Computed values

When LaCu2P2 (space group P-3m1) is calculated with LDA+SOC (remark: doubtful: it includes the strain energy of another functional's geometry), the heat of formation is -0.71 eV per atom.
When monoclinic SrCa<sub>3</sub>Ag<sub>6</sub>In<sub>2</sub> (space group Pm, monoclinic) is calculated with LDA, the average DOS within approximately ±0.4 eV of the Fermi level is 0.535 states/eV per atom.